Simulation summary

HfO2 film on the Ge(001) substrate, Ge dangling bond (backed by three Ge) (charge 0; spin moment 1 μB; 0.4 Å into the Ge from the interface; nearest its centre are Ge at 0.0 Å, Ge at 2.5 Å and Ge at 2.5 Å) in a stack / PBEsol on HSE06 geometries (remark: atoms' shifts narrowly missed their lab check; one small model of the interface; includes a wider rearrangement of the stack) / change in initial-state Ge 2p binding energy caused by the defect at one atom 3.7 Å from its centre: 0.00 eV / change in initial-state Ge 2p binding energy caused by the defect at one atom 3.8 Å from its centre: 0.02 eV / change in initial-state Hf 4f binding energy caused by the defect at one atom 3.9 Å from its centre: 0.17 eV / change in initial-state Ge 2p binding energy caused by the defect at one atom 4.0 Å from its centre: -0.03 eV / change in initial-state O 1s binding energy caused by the defect at one atom 4.0 Å from its centre: 0.13 eV / change in initial-state Hf 4f binding energy caused by the defect at one atom 4.0 Å from its centre: 0.15 eV